Simulation summary

Task: estimate the DFT (r2SCAN) result for tetragonal MgCaS$_{2}$ (P4/mmm).
Answer: bulk/shear modulus ratio 1.43, longitudinal acoustic velocity 7.13 km s⁻¹, transverse sound velocity 4.29 km s⁻¹, Debye sound velocity v$_{D}$ 4.74 km s⁻¹, Debye temperature θ$_{D}$ 515 K and amorphous limit of the lattice thermal conductivity 1.2 W/mK

Q: What does DFT (r2SCAN) give for tetragonal PdRh$_{2}$CaB (P4/mmm) (remark: metallic, and in good metals electrons carry most of the heat)?
A: The bulk/shear modulus ratio is 2.30, the longitudinal acoustic velocity is 5.52 km s⁻¹, the transverse sound velocity is 2.90 km s⁻¹, the Debye sound velocity v$_{D}$ is 3.24 km s⁻¹, the Debye temperature θ$_{D}$ is 393 K and the amorphous limit of the lattice thermal conductivity is 1.0 W/mK.

Q: What does r²SCAN+rVV10 give for trigonal SnGeAsP (P3m1)?
A: The bulk/shear modulus ratio is 1.41, the longitudinal acoustic velocity is 4.16 km s⁻¹, the transverse sound velocity is 2.51 km s⁻¹, the Debye sound velocity v$_{D}$ is 2.77 km s⁻¹, the Debye temperature θ$_{D}$ is 287 K and the amorphous limit of the lattice thermal conductivity is 0.62 W/mK.

Task: estimate the DFT (r2SCAN) result for Y2Al2Ge (Cmcm) (remark: metallic, and in good metals electrons carry most of the heat).
Answer: bulk/shear modulus ratio 1.40, longitudinal acoustic velocity 5.89 km s⁻¹, transverse sound velocity 3.56 km s⁻¹, Debye sound velocity v$_{D}$ 3.93 km s⁻¹, Debye temperature θ$_{D}$ 415 K and amorphous limit of the lattice thermal conductivity 0.91 W/mK